Formula, System, Method, Remark, Result
2×1-reconstructed clean Si(001), "reaction SiH2I2(g) → SiH2I* + I* (dissociative adsorption; the two halves go to neighbouring atoms of two dimers in one row) at whichever two nearby dimer atoms give the lowest path (bare Si and bare Si), periodic surface cell, 2.36 nm²", transition-state theory on r²SCAN+rVV10, "this method missed its lab check on barriers; a lower path may exist; a state with two lone dangling bonds may have a lower, spin-polarized form", log10 of the rate coefficient in s⁻¹ for crossing the barrier out of the adsorbed state at 800 °C 11.6; log10 of the rate coefficient in s⁻¹ for crossing the barrier out of the adsorbed state at 1000 °C 11.7
(101) surface of α-cristobalite SiO2 with 4.9 Q³ silanols per nm², "reaction O-AlMe2* + NH2 → O-AlMe(CH2)* + NH3 (hydrogen abstraction by a radical; following O-H* + AlMe3 → O-AlMe2* + CH4; the grafted Al is bonded to one O and one OH of the surface), slab area 1.63 nm² per cell", transition-state theory on HSE06-D3(BJ)//r²SCAN+rVV10, not checked against measurements; depends by tenths of an eV on whether the radical is hydrogen-bonded; depends on whether the radical takes a hydrogen bond, common logarithm of the rate coefficient in s⁻¹ for reaction from the adsorbed state at T = 300 °C 10.9; common logarithm of the rate coefficient in s⁻¹ for reaction from the adsorbed state at T = 400 °C 11.0
"otherwise clean Si(001)-2×1, with one Ge atom in the nearest like top site that isn't bonded to the site", "reaction SiH2Cl* → SiH2* + Cl* (decomposition of an adsorbed fragment; the group's Cl moves to a surface Si atom that is three or more bonds from its site, and its Si atom bonds to a surface Si atom that is two bonds from its site) at the two atoms of one dimer (Si-SiH2Cl and Si-Cl), 2.36 nm² cell", transition-state theory on rev-vdW-DF2//r²SCAN+rVV10, r2SCAN+rVV10 missed its lab check on barriers; the path was followed in a higher electronic state, "log₁₀ of the first-order rate constant for barrier crossing at 400 °C, in s⁻¹ 7.2; log₁₀ of the first-order rate constant for barrier crossing at 600 °C, in s⁻¹ 8.3; log₁₀ of the first-order rate constant for barrier crossing at 800 °C, in s⁻¹ 9.0; log₁₀ of the first-order rate constant for barrier crossing at 1000 °C, in s⁻¹ 9.5"
bare GaN(10-10), "reaction B(C2H5)3(g) → B(C2H5)2* + C2H5* (dissociative adsorption; B(C2H5)2 goes to the N atom and C2H5 to the Ga atom) at two top atoms that surface each other across a trough (bare Ga and bare N), periodic surface cell, 1.32 nm²", transition-state theory on rev-vdW-DF2//r²SCAN+rVV10, r2SCAN+rVV10 missed its lab check on barriers, log10 of the rate coefficient in s⁻¹ for crossing the barrier out of the adsorbed state at 700 °C 10.2; log10 of the rate coefficient in s⁻¹ for crossing the barrier out of the adsorbed state at 900 °C 10.7; log10 of the rate coefficient in s⁻¹ for crossing the barrier out of the adsorbed state at 1100 °C 11.1
bare InN(11-20), "reaction Be (adatom) + In (top layer) → Be (top layer) + In (adatom) (an adatom's exchange into the top layer), periodic surface cell, 1.40 nm²", transition-state theory on HSE06-D3(BJ)//r²SCAN+rVV10, not checked against measurements; its electronic state is in doubt, "log₁₀ of the first-order rate constant for barrier crossing at 400 °C, in s⁻¹ 7.3; log₁₀ of the first-order rate constant for barrier crossing at 550 °C, in s⁻¹ 8.3; log₁₀ of the first-order rate constant for barrier crossing at 700 °C, in s⁻¹ 9.0"
Cl-covered Re(0001) (1.0 Cl atoms per nm² on the terrace), "etch step *ReCl2 + *Cl → ReCl3(g) (the Re is an adatom, and takes Cl from the terrace), 1.05 nm^2 surface supercell", transition-state theory on r²SCAN+rVV10, not checked against measurements; a higher saddle may lie on the way; the products lie above the transition state, log10 of the barrier-crossing rate constant in s⁻¹ at 25 °C -6.4; log10 of the barrier-crossing rate constant in s⁻¹ at 250 °C 2.0; log10 of the barrier-crossing rate constant in s⁻¹ at 600 °C 6.4
"germanium (100)-(2×1) surface passivated with one SH and one H per dimer, SH groups in a line on one side of the dimer row", "reaction S-H* + Hf(NMe2)4 → S-Hf(NMe2)3* + HNMe2 (first ligand exchange), periodic surface cell, 1.28 nm²", transition-state theory on ωB97M-V//r²SCAN+rVV10, r2SCAN+rVV10 missed its lab check on barriers; a barrierless path may exist; the reference surface relaxed to a lower form, log10 of the rate coefficient in s⁻¹ for crossing the barrier out of the adsorbed state at 100 °C 11.0; log10 of the rate coefficient in s⁻¹ for crossing the barrier out of the adsorbed state at 200 °C 11.3; log10 of the rate coefficient in s⁻¹ for crossing the barrier out of the adsorbed state at 300 °C 11.5; log10 of the rate coefficient in s⁻¹ for crossing the barrier out of the adsorbed state at 400 °C 11.7
"otherwise H-covered Si(001)-2×1, with one Sn atom just under the site", "reaction Si2H6(g) → SiH3* + SiH3* (dissociative adsorption) at the two atoms of one dimer (bare Si and bare Si), 2.36 nm² cell", transition-state theory on r²SCAN+rVV10, this method missed its lab check on barriers, log10 of the rate coefficient in s⁻¹ for crossing the barrier out of the adsorbed state at 800 °C 10.3; log10 of the rate coefficient in s⁻¹ for crossing the barrier out of the adsorbed state at 1000 °C 10.7
F-covered W(110) (8.0 F atoms per nm² on the terrace), "etch step *WF3 + *F → WF4(g) (the W is an adatom, and takes F from the terrace), 1.13 nm^2 surface supercell", transition-state theory on rev-vdW-DF2//r²SCAN+rVV10, not checked against measurements; a higher saddle may lie on the way; the products lie above the transition state, log10 of the barrier-crossing rate constant in s⁻¹ at 25 °C -2.6; log10 of the barrier-crossing rate constant in s⁻¹ at 250 °C 4.0; log10 of the barrier-crossing rate constant in s⁻¹ at 600 °C 7.5
β-Si3N4(0001) with mixed NH2 (6.0 per nm²) and NH (6.0 per nm²) termination, "reaction N-ZrCl3* + NH3 → N-ZrCl2(NH2)* + HCl (co-reactant's ligand exchange; following N-H* + ZrCl4 → N-ZrCl3* + HCl; the grafted Zr is bonded to one N and three NH2 of the surface), periodic surface cell, 1.50 nm²", transition-state theory on HSE06-D3(BJ)//r²SCAN+rVV10, r2SCAN+rVV10 missed its lab check on barriers; the products lie above the transition state; the saddle may be that of another motion, log10 of the rate coefficient in s⁻¹ for crossing the barrier out of the adsorbed state at 300 °C 1.4; log10 of the rate coefficient in s⁻¹ for crossing the barrier out of the adsorbed state at 400 °C 3.1
uncovered Mo(110) surface, "reaction C5H5* → C5H4* + H* (ligand's decomposition on a metal; following CpH → C5H5* + H), periodic surface cell, 1.12 nm²", transition-state theory on RPBE//r²SCAN+rVV10, -, "log₁₀ of the first-order rate constant for barrier crossing at 100 °C, in s⁻¹ 3.3; log₁₀ of the first-order rate constant for barrier crossing at 200 °C, in s⁻¹ 5.5; log₁₀ of the first-order rate constant for barrier crossing at 300 °C, in s⁻¹ 6.9; log₁₀ of the first-order rate constant for barrier crossing at 400 °C, in s⁻¹ 7.9"
"hydroxylated monoclinic HfO2(-111), with 2.3 terminal OH and 2.3 bridging OH per nm²", "reaction O-H* + Hf(OtBu)4 → O-Hf(OtBu)3* + tBuOH (first ligand exchange), 1.31 nm² cell", transition-state theory on rev-vdW-DF2//r²SCAN+rVV10, r2SCAN+rVV10 missed its lab check on barriers; a higher saddle may lie on the way; crowded by its periodic images; the products lie above the transition state, log10 of the rate coefficient in s⁻¹ for crossing the barrier out of the adsorbed state at 100 °C 1.5; log10 of the rate coefficient in s⁻¹ for crossing the barrier out of the adsorbed state at 200 °C 4.0; log10 of the rate coefficient in s⁻¹ for crossing the barrier out of the adsorbed state at 300 °C 5.5; log10 of the rate coefficient in s⁻¹ for crossing the barrier out of the adsorbed state at 400 °C 6.6